With PBE+D3(BJ), we obtain for monoclinic SnGeBi4Se8 (Cm) a lattice constant a of 26.16 Å, a lattice constant b of 4.113 Å, a lattice constant c of 7.127 Å, a density of 7.214 g/cm³, a mean distance to the nearest neighbour of 2.832 Å and a β of the conventional cell of 95.21 °.
Calculations on Zr substituting for Ti in HfTiVN3 (P-3m1) (25% Zr) with r²SCAN yield a lattice constant a of 3.086 Å, a lattice constant c of 14.78 Å, a mean distance from the doped site to its 6 nearest neighbours of 2.262 Å and a change in volume per atom of 2.106 %.